At the PBEsol ΔSCF on r²SCAN+rVV10 geometries level, a surface Ir atom (bonded to 9 Ir, and to Cl of the adsorbate; level with the adsorbate-free surface's top heavy atom; one of 3 alike) beside reacted HCl (split into Cl (on Ir) and H (on Ir)) on bare (111)-oriented iridium surface (surface concentration Γ = 0.98 nm⁻²) (remark: other products may be lower) shows a core-level Ir 4f7/2 binding energy (from the Fermi level, calibrated to one measured line) of 60.47 eV and a core-level Ir 4f7/2 binding-energy shift (relative to the substrate's own line) of -0.34 eV.